* SnMg$_{4}$GeSi$_{2}$N$_{8}$ (P1), neutral Mg-on-Si antisite (site 2 of 2), 32-atom simulation cell: PBEsol net spin magnetisation per cell 2 μB, largest local magnetic moment (spin contribution) 0.258 μB
* SrNaAs (P$\bar{6}$2m), Se substitutional on As (next to 6 Na and 3 Sr), sublattice concentration 1/9: rev-vdW-DF2 (remark: doubtful) net spin magnetisation per cell 0.404 μB, largest local magnetic moment (spin contribution) 0.012 μB
* ordered NaCl$_{0.75}$Br$_{0.25}$ (Immm), Se substitutional on Cl (site 1 of 2), 8.33% Se-doped, under -0.75% (100) epitaxial strain: PBE net spin magnetisation per cell 1 μB, largest local magnetic moment (spin contribution) 0.339 μB
* Zn$_{2}$CdO$_{3}$ (Cmc2$_{1}$), neutral Cd vacancy, 24-atom simulation cell: LDA (remark: doubtful: the moment doesn't fit the electron count, so bands are partly filled on this k-mesh) net spin magnetisation per cell 1.754 μB, largest local magnetic moment (spin contribution) 0.431 μB
* Mn$_{3}$Cd$_{2}$O$_{8}$ (P6$_{3}$mc), neutral Cd vacancy (6-fold site), 26-atom simulation cell: WC net spin magnetisation per cell 16 μB, largest local magnetic moment (spin contribution) 2.538 μB
* Mn$_{3}$Ca$_{2}$O$_{8}$ (C2/m), Sb substitutional on Mn (site 2 of 2), sublattice concentration 1/6: r2SCAN (remark: doubtful: the moment doesn't fit the electron count, so bands are partly filled on this k-mesh) net spin magnetisation per cell 14.49 μB, largest local magnetic moment (spin contribution) 2.966 μB
* ZrHf$_{3}$Se$_{6}$Te$_{2}$ (Pm), neutral Se vacancy (site 1 of 6), 24-atom simulation cell: PBE (remark: doubtful: the moment doesn't fit the electron count, so bands are partly filled on this k-mesh) net spin magnetisation per cell 1.094 μB, largest local magnetic moment (spin contribution) 0.387 μB
* magnesia (Fm$\bar{3}$m), P substitutional on O, sublattice concentration 1/16: PBEsol net spin magnetisation per cell 1 μB, largest local magnetic moment (spin contribution) 0.292 μB
* ordered Sn$_{0.2}$Si$_{0.8}$ (Cm), neutral Sn vacancy (site 1 of 2), 30-atom simulation cell: PBE (remark: doubtful: the moment doesn't fit the electron count, so bands are partly filled on this k-mesh) net spin magnetisation per cell 0.556 μB, largest local magnetic moment (spin contribution) 0.122 μB
* ScTeCl, Si substitutional on Sc in a sheet, 25% Si-doped, at an in-plane biaxial strain of +1%: WC (remark: doubtful: the moment doesn't fit the electron count, so bands are partly filled on this k-mesh) net spin magnetisation per cell 0.875 μB, largest local magnetic moment (spin contribution) 0.221 μB
* magnesium dichloride (P4$_{2}$/mnm), neutral Cl vacancy, 24-atom supercell at -1% (001) epitaxial strain: PW91 (remark: doubtful: a missing or small moment may come from starting with too little spin, or none) net spin magnetisation per cell 0.000 μB, largest local magnetic moment (spin contribution) 0.000 μB
* rock-salt lithium chloride (Fm$\bar{3}$m), S substitutional on Cl, sublattice concentration 1/27: PBE+D4 net spin magnetisation per cell 1 μB, largest local magnetic moment (spin contribution) 0.440 μB
* ordered AlAs$_{0.25}$P$_{0.75}$ (P$\bar{4}$3m), neutral Al vacancy, 32-atom simulation cell: PBE (remark: doubtful: the moment doesn't fit the electron count, so bands are partly filled on this k-mesh) net spin magnetisation per cell 1.889 μB, largest local magnetic moment (spin contribution) 0.168 μB
* Al$_{2}$YInN$_{4}$ (P$\bar{4}$2m), C substitutional on N, doped with 12.5% carbon: PBEsol net spin magnetisation per cell 1 μB, largest local magnetic moment (spin contribution) 0.437 μB
* scandium(III) oxide (R$\bar{3}$c), Sn substitutional on Sc, doped with 25% tin: LAK net spin magnetisation per cell 1 μB, largest local magnetic moment (spin contribution) 0.349 μB
* MoZrHf$_{2}$O$_{8}$ (Amm2), neutral O vacancy (site 4 of 6), 24-atom simulation cell: revTPSS net spin magnetisation per cell 6 μB, largest local magnetic moment (spin contribution) 2.549 μB